{"compound": "germanium", "space_group": "No. 227", "system": "Sb substituting for Ge at the 90° Shockley partial, Burgers vector 1/6⟨112⟩, line along ⟨110⟩, glide plane (111), core structure: glide set, with the single-period reconstruction, one defect per 16.1 Å of line", "method": "DFT (r2SCAN)", "remark": "not checked against measurements", "transition level above the bulk valence band (0/-1, at the core) [eV]": 0.12}
{"compound": "BN", "space_group": "F-43m", "system": "As on N's site at the perfect screw dislocation, Burgers vector 1/2⟨110⟩, line along ⟨110⟩, lowest core structure found, one defect per 10.2 Å of line", "method": "DFT (r2SCAN)", "remark": "not checked against measurements", "transition level above the bulk valence band (0/-2, at the core) [eV]": 3.63, "transition level above the bulk valence band (+1/0, in the bulk) [eV]": 0.36}
{"compound": "indium monophosphide", "space_group": "No. 216", "system": "vacancy on the In sublattice at the In core of the perfect 60° dislocation, Burgers vector 1/2⟨110⟩, line along ⟨110⟩, glide plane (111), core structure: glide set, with a 5/7 ring and a single period, one defect per 16.7 Å of line", "method": "HSE06 on r2SCAN geometries", "remark": "not checked against measurements; includes the potential of a charged line, which depends on the cell; a neighbour fills the vacancy at the core or in the bulk", "transition level above the bulk valence band (+1/-1, at the core) [eV]": 0.62}
{"compound": "gallium mononitride", "space_group": "No. 186", "system": "substitutional Mn on the Ga site at a perfect basal ⟨a⟩ screw dislocation, Burgers vector 1/3⟨11-20⟩, line along ⟨11-20⟩, core structure: shuffle set, in the middle of a six-membered ring, one defect per 12.7 Å of line", "method": "DFT (r2SCAN)", "remark": "not checked against measurements", "transition level above the bulk valence band (+1/0, at the core) [eV]": 0.59, "transition level above the bulk valence band (0/-1, at the core) [eV]": 1.84, "transition level above the bulk valence band (+2/+1, in the bulk) [eV]": 0.41, "transition level above the bulk valence band (+1/0, in the bulk) [eV]": 0.81, "transition level above the bulk valence band (0/-1, in the bulk) [eV]": 1.42}
{"compound": "aluminium nitride", "space_group": "No. 186", "system": "magnesium interstitial at a perfect basal screw dislocation with b = 1/3⟨11-20⟩, Burgers vector 1/3⟨11-20⟩, line along ⟨11-20⟩, core structure: shuffle set, in the middle of a six-membered ring, one defect per 12.4 Å of line", "method": "HSE06 on r2SCAN geometries", "remark": "not checked against measurements", "transition level above the bulk valence band (+2/0, in the bulk) [eV]": 4.82, "transition level above the bulk valence band (0/-2, in the bulk) [eV]": 5.43}
{"compound": "Si", "space_group": "Fd-3m", "system": "interstitial Ar at the Frank partial of interstitial type, Burgers vector 1/3⟨111⟩, line along ⟨110⟩, fault plane (111), core structure: 5/7 ring, with every atom fourfold, one defect per 15.4 Å of line", "method": "DFT (r2SCAN)", "remark": "not checked against measurements", "transition level above the bulk valence band (+1/0, in the bulk) [eV]": 0.21, "transition level above the bulk valence band (0/-1, in the bulk) [eV]": 0.75}
{"compound": "gallium monoarsenide", "space_group": "No. 216", "system": "interstitial H atom at the Ga-type core of the Frank partial of vacancy character, b = 1/3⟨111⟩, line direction ⟨110⟩, stacking fault on (111), lowest-energy core structure found, one defect per 16.0 Å of dislocation line", "method": "DFT (r2SCAN)", "remark": "not checked against measurements; includes the potential of a charged line, which depends on the cell", "transition level above the bulk valence band (+1/-1, at the core) [eV]": 0.56}
{"compound": "BAs", "space_group": "F-43m", "system": "O on As's site at the As core of the 30° Shockley partial, Burgers vector 1/6⟨112⟩, line along ⟨110⟩, glide plane (111), core structure: glide set, with its core atoms paired along the line, one defect per 13.5 Å of line", "method": "HSE06 on r2SCAN geometries", "remark": "not checked against measurements; includes the potential of a charged line, which depends on the cell; an electronic state is unsure", "transition level above the bulk valence band (0/-1, at the core) [eV]": 0.22, "transition level above the bulk valence band (-1/-2, at the core) [eV]": 1.05}